DFT results

When YGaGe (P3m1) is calculated with OFR2 (remark: doubtful: it includes the strain energy of another functional's geometry), the formation energy is -0.7 eV/atom.
We ran r2SCAN meta-GGA on Ca incorporated on the Sr sublattice in AgPd$_{4}$Sr (No. 216) (substituted fraction x = 1/4) and found that its density of states within about 0.4 eV of the Fermi level is 0.563 states/eV per atom.
We ran r2SCAN+SOC on Cd incorporated on the Ga sublattice in Ga$_{2}$Pd$_{3}$Ba (No. 191) (substituted fraction x = 1/12) and found that its density of states within about 0.4 eV of the Fermi level is 0.298 states/eV per atom.
When bismuth pyrotitanate (No. 12) is calculated with DFT (PBEsol), the lowest optical phonon at the zone centre (negative if imaginary) is 73.50 cm⁻¹.
We ran DFT-LDA on CaNbGe (I4/mmm) and found that its density of states within about 0.4 eV of the Fermi level is 0.623 states/eV per atom.
When ZnRh$_{2}$Y$_{2}$ (No. 71) is calculated with TASK, the density of states within about 0.4 eV of the Fermi level is 0.439 states/eV per atom.
When Sb incorporated on the Se sublattice (site 7 of 7) in Sn$_{3}$GeSSe$_{7}$ (No. 156) (substituted fraction x = 1/28) is calculated with r2SCAN+D3(BJ), the computed gap between filled and empty levels is 0.000 eV.
When Cu2AgSn3Sb3 (R3) is calculated with HISS, the computed band gap is 0.0 eV.